DFT results

Al₃Pt₂Ru₂Ti (P4mm) was studied in HSE06, where its computed band-gap energy equals 0.00 eV.